Simulation summary

orthorhombic ordered Sc₀.₅In₀.₅N in Pmmn, uniaxial [001] strain of -2% | GGA-PBEsol | theoretical band gap: 1.81 eV
rhombohedral CdSiS₃ in R-3 | DSH | theoretical band gap: 2.38 eV